First-principles data

According to r2SCAN+rVV10, a free-standing (101) film of 6 cation layers cut from rutile (P42/mnm) TiO2 (2×1 cell, with 2 × (O replaced by NH) on each face per 50 Å² cell) (remark: not checked against measurements) has a spacing between cation layers 1 and 2 (counted from the surface, mean of both faces) of 2.376 Å, a spacing between cation layers 2 and 3 (counted from the surface, mean of both faces) of 2.484 Å and a spacing between cation layers 3 and 4 (counted from the surface, mean of both faces) of 2.472 Å.